At the ωB97X-D3(BJ) level, the transition state of the gas-phase ligand exchange Hf(N(CH3)2)3Cp + AlH3 → HfH(N(CH3)2)3 + AlH2Cp (singlet path, step 1 of 2) shows a r(Hf–C) of the scissile bond of 2.52 Å, a Mayer bond order of the Hf–C bond broken in the reaction of 0.94, a r(Al–H) of the scissile bond of 1.61 Å, a Mayer bond order of the Al–H bond broken in the reaction of 0.63, a Hf–H distance (bond formed in the reaction) of 2.15 Å and a Mayer bond order (MBO) of the Hf–H bond created during the reaction of 0.31.
According to HSE06-D3(BJ)//r2SCAN+rVV10, the etch step F2(g) → 2 F (each on 1 Si) (F2 breaking its F-F bond) on pristine β-Si3N4(0001) (1.50 nm² cell) (remark: the surface is metastable, as it has a lower form) has a calculated HOMO–LUMO gap of the thin slab before the step, including surface states of 3.77 eV, a vacuum-aligned HOMO level of the starting slab of -6.76 eV, a lowest unoccupied orbital energy of the initial slab on the absolute vacuum scale of -2.99 eV and a calculated electronic gap of the thin slab model with surface-bound products, counting surface states of 1.21 eV.
At the HSE06 level, the vacancy–titanium complex (VO–TiZr) in m-ZrO2 (charge +1, spin 1/2, on the O site with 3 Zr at a mean 2.09 Å, about C1 symmetry, nucleus: O with 1 Ti at 2.09 Å and 3 Zr at 2.16 to 2.30 Å, 2.09 Å from the atom with the most spin) shows a ¹⁷O A-tensor eigenvalue of smallest magnitude of 0.09 MHz, a ¹⁷O HFC principal value A_ii (second largest in magnitude) of 3.87 MHz, an oxygen-17 hyperfine interaction tensor eigenvalue farthest from zero of 4.65 MHz and a core spin-polarisation contribution to A_iso(¹⁷O) of -0.64 MHz.
According to HISS, an O vacancy near the interface of HfO2/SiO2 on Si(001) (0.3 Å into the Si from interface 1, the upper (001) face of Si against SiO2, total charge 0, reaction: Si-Si + H2O → Si-OH + H-Si) (remark: one path at one site in one model; the molecule starts bonded to another atom; not checked against measurements) has an E_a (forward) of 3.54 eV and an E_FS − E_IS of 1.69 eV.
At the optB88-vdW//rev-vdW-DF2 level, the reaction Al(N(CH3)2)(EtCp)* → Al(EtCp)* + N(CH3)2* on Al-terminated NiAl(100) (remark: this method puts whole depositions too far uphill; an adsorbate's ring lies on the surface, and has nearly left its metal) shows an energy of reaction with all species adsorbed separately of 0.15 eV.
At the r2SCAN on r2SCAN+rVV10 geometries level, the reaction La-O + HF → La-F + H-O of one molecule with one La-O bond in glassy La2Hf2O7 (at one 2.28 Å bond picked for a low product, with the attacked La bonded to 7 O, and the leaving O to 3 La at angles of 91° and 147° to the bond) (remark: the same calculation in r2SCAN+rVV10 missed its lab check on reaction energies; a learned potential made the glass; other bonds change too; the search is unsure in glasses with a metal; the molecule falls apart with no barrier) shows an E(product) − E(empty glass) − E(free molecule) of -2.08 eV.
At the r2SCAN with semicore states level, the 24 Ga atoms in amorphous Ga-Zn-O with Ga:Zn = 1:2 (defect-free, quenched sample 5) (remark: such values missed their lab check; a learned potential made the glass) shows an avg. ⁷¹Ga QCC magnitude (C_Q, all sites) of 17.3 MHz, a mean absolute value of C_Q (eQV_zz/h) for ⁷¹Ga in the 18 GaO4 units of 16.9 MHz and a mean absolute value of C_Q (eQV_zz/h) for ⁷¹Ga in the 5 GaO5 units of 18.6 MHz.
At the B3LYP-D4/C-PCM with 12 explicit outer waters level, the aqueous [Hg(NH2OH)2(H2O)2]²⁺ ion (square planar, singlet, ligand bound by 2 amine N, protonated at O on N ×2; ligand, in any protonation state: hydroxylamine) shows a ⟨r(Hg–N_amine)⟩ of 2.126 Å, a mean mercury–oxygen distance for inner-sphere water ligands of 2.776 Å, a number of H-bonds donated to outer-shell waters of 10 and a H-bond count with outer waters (solute as acceptor) of 5.